Computed values

Ag₂InSn (P4/mmm)
functional: DFT (PBEsol)
formation enthalpy: 0.03 eV/atom

NbTa2Si6 (C222)
functional: MACE-MPA-0 (machine-learned potential)
formation enthalpy: -0.51 eV/atom

In₂CS (R3m)
functional: DFT-LDA
remark: doubtful
formation enthalpy: 0.22 eV/atom

Sr₂HfZrO₆ (I4/m)
functional: RPBE
remark: doubtful: it includes the strain energy of another functional's geometry
formation enthalpy: -3.10 eV/atom